Simulation summary

* [1-10] symmetric tilt grain boundary Σ17(334) of body-centred cubic Ta: r²SCAN (remark: a lower structure may exist; may depend on the cell's size) radius of the largest interstitial hole, to the nearest nucleus 2.11 Å
* CH2C(O)O adsorbed on the Ir(211) surface: r2SCAN+rVV10//rev-vdW-DF2 (remark: the same calculation in rev-vdW-DF2 missed its lab check) formation energy (against CH4(g), H2O(g) and H2(g)) 1.84 eV
* electron-impact ion-pair formation from gas-phase HfCl4 giving HfCl3⁺ and Cl⁻: B2GP-PLYP-D3(BJ)//ωB97X-D3(BJ) (remark: not checked against measurements) thermochemical threshold energy at 0 K 9.50 eV
* Cu in Fm-3m, interstitial-substitutional C-P pair (P on the Cu site), 108-site cell, 1.75 Å separation, no common host neighbours, C with 4 Cu neighbours: r²SCAN displacement of P off the lattice site 0.53 Å